Y3RhPd2In2Sn (space group Cm, monoclinic), Vac(Y)^{0} (site 2 of 2), periodic cell with 27 atoms by LDA => density of states within about 0.4 eV of the Fermi energy 0.661 states/eV per atom
Ba3Ru2NiO9 (space group P-3m1, trigonal), Mn(Ru), substitution level 1/4 by GGA-PBEsol (remark: not the ground state) => a-axis length 5.589 angstrom, lattice constant c 6.861 angstrom, average nearest-neighbor distance at the 6-coordinate dopant site 1.939 angstrom, relative variation of the volume per atom -1.559 %